Computed values

When Ag substituting for Pt (site 2 of 3) in Pt3Si (space group C2/m) (1 in 24) is calculated with r2SCAN, the density of states within about 0.4 eV of the Fermi energy is 0.294 states/eV per atom.

When YLa$_5$P$_2$S$_4$ (space group P1, triclinic) is calculated with r2SCAN, the density of states within about 0.4 eV of the Fermi energy is 0.424 states/eV per atom and the excess enthalpy over a mechanical mixture of C2/m Y$_3$PS$_2$ and C2/m La$_3$PS$_2$ is 9.402 meV atom⁻¹.